crystal & space group & functional & remark & net magnetization [Bohr magnetons per atom] \\
\hline
hexagonal Ba3ZnAl4 & P6_3mc, hexagonal & r²SCAN & - & 0.00 \\
tetragonal Zr2Be2Zn & P4/mbm, tetragonal & r²SCAN & - & 0.00 \\
orthorhombic ErFe4Ge2 & Pnnm, orthorhombic & r²SCAN & 4f moments left out & 1.39 \\
LiGd4CuO8 & Cmmm & r²SCAN & - & 0.00 \\
monoclinic Hf2Ta2C3 & C2/m, monoclinic & r²SCAN & - & 0.00 \\
rhombohedral Y2Mn5Co12 & R-3m, rhombohedral & r²SCAN & - & 1.90 \\
monoclinic Y3AsSe2 & C2/m, monoclinic & r²SCAN & - & 0.00 \\
tetragonal Ba3Hf2O7 & I4/mmm, tetragonal & r²SCAN & - & 0.00 \\
tetragonal ordered CdTe0.25Se0.25S0.5 & I-42m, tetragonal & r2SCAN+rVV10 & - & 0.00 \\
tetragonal Na2CdSnS4 & I-4, tetragonal & r²SCAN & - & 0.00 \\
rhombohedral Ca2HgO3 & R-3m, rhombohedral & HSE06 & - & 0.00 \\
orthorhombic Nb6AlC4 & Cmcm, orthorhombic & r²SCAN & - & 0.00 \\
orthorhombic Sr2CoO3 & Immm, orthorhombic & r2SCAN+rVV10 & the magnetic order is undecided & 0.24 \\
cubic Ti6Ir7Ga16 & Fm-3m, cubic & r²SCAN & - & 0.00 \\
SrRh2B2 & I4/mmm & r²SCAN & - & 0.00 \\
monoclinic MgRhP & P2_1/c, monoclinic & r2SCAN+rVV10 & - & 0.00 \\